First-principles data

We ran HSE06 on r²SCAN geometries on an O atom (bonded to 1 In, 1 Ga and 1 Zn; 2.80 Å from the defect) at an O vacancy holding two H (charge 0; as two H on metals; the missing O was bonded to 3 In and 1 Ga; nearest metals Ga at 1.7 Å, In at 2.1 Å, In at 2.3 Å, In at 2.6 Å and Zn at 3.4 Å) in amorphous InGaZnO4 (remark: such values missed their lab check; a learned potential made the glass) and found that its quadrupole coupling C_Q of ¹⁷O is 5.81 MHz.